Simulation summary

Calculations on Ta (tantalum) (Im-3m, #229) (under a constant hydrostatic pressure of 8 GPa, in tension along [111], other stresses relaxed, stress and strain counted from the hydrostatic state) with r²SCAN (remark: past the first instability in r2SCAN) yield a distance between the Ta-Ta neighbours that the load stretches most (at 37.5% tensile strain) of 3.885 Å and a distance between the Ta-Ta neighbours that the load stretches most (at 40% tensile strain) of 3.955 Å.